Calculations on an O atom (bonded to 1 Ga and 2 Zn; to 1 Ga and 3 Zn without the defect; 2.10 Å from the defect) at interstitial H (charge +1; as a hydroxyl; nearest metals Ga at 2.4 Å, Zn at 2.6 Å, Zn at 2.9 Å, Ga at 3.2 Å and Zn at 3.2 Å) in amorphous Ga-Zn oxide (Ga:Zn = 1:1) with LAK on r2SCAN geometries (remark: such values missed their lab check; a learned potential made the glass; includes a lasting rearrangement of the glass) yield a ¹⁷O quadrupolar coupling constant C_Q of -3.62 MHz.
With LAK on r2SCAN geometries, we obtain for an O atom (bonded to 2 In and 1 Ga; 3.29 Å from the defect) at interstitial H (charge -1; as a hydroxyl; nearest metals In at 2.6 Å, Zn at 2.8 Å, In at 2.8 Å, In at 2.9 Å and In at 3.0 Å) in amorphous 3:1:1 indium-gallium-zinc oxide (remark: such values missed their lab check; a learned potential made the glass; it may ionize in a larger cell; metals trap two of the electrons, and in HSE06 such forms are almost never as stable as charge +1; includes a lasting rearrangement of the glass) a ¹⁷O quadrupolar coupling constant C_Q of 4.85 MHz.
With HSE06 on r2SCAN geometries, we obtain for an O atom (bonded to 2 In and 2 Zn; 2.54 Å from the defect) at an O vacancy (charge +2; the missing O was bonded to 2 In and 2 Zn; nearest metals Zn at 2.2 Å, Zn at 2.2 Å, Ga at 2.7 Å, In at 2.8 Å and In at 2.9 Å) in amorphous In-Ga-Zn oxide (In:Ga:Zn = 1:1:4) (remark: such values missed their lab check; a learned potential made the glass) a ¹⁷O quadrupolar coupling constant C_Q of -3.59 MHz.
With r2SCAN meta-GGA, we obtain for an O atom (bonded to 1 In and 2 Ga; 2.95 Å from the defect) at an O vacancy (charge +2; the missing O was bonded to 2 Ga; nearest metals Ga at 1.9 Å, Ga at 2.7 Å, Ga at 2.8 Å, In at 2.8 Å and Ga at 3.1 Å) in a-In-Ga-O (cation ratio In:Ga = 1:2) (remark: such values missed their lab check; a learned potential made the glass) a ¹⁷O quadrupolar coupling constant C_Q of 4.57 MHz and a η$_{Q}$ of 0.77.